r2SCAN+rVV10 run on lone Ti adatom on 3% biaxially compressed Cu(111) (remark: not checked against measurements) finished: hopping diffusion barrier in the easiest direction = 0.005 eV